First-principles data

single silicon vacancy near the boundary between SiO₂ and (110) Si₀.₇₅Ge₀.₂₅ epitaxially strained to Si, d = 6.5 Å from interface 2 into Si₀.₇₅Ge₀.₂₅, Ge_2Si_2 coordination, Fermi level at the Si₀.₇₅Ge₀.₂₅ valence-band maximum, Si reference / DFT (r2SCAN) (remark: one site in one model; not checked against measurements) / ΔH_f (q = +2) 4.03 eV / ΔH_f (q = +1) 3.56 eV / ΔH_f (q = 0) 3.22 eV / ΔH_f (q = -1) 3.57 eV